1T-SiTe2 by rVV10 (remark: doubtful) -> density of electronic states g(E) within roughly 0.4 eV on either side of the Fermi level 0.525 states/eV per atom
Nb3S8Ta in R3m, No. 160 by rVV10 -> density of electronic states g(E) within roughly 0.4 eV on either side of the Fermi level 0.688 states/eV per atom, Voigt–Reuss–Hill shear modulus 25.94 GPa, aggregate Young's modulus Y (VRH) 66.72 GPa, stiffness matrix element C11 173.2 GPa, stiffness matrix element C12 63.38 GPa, stiffness matrix element C13 11.09 GPa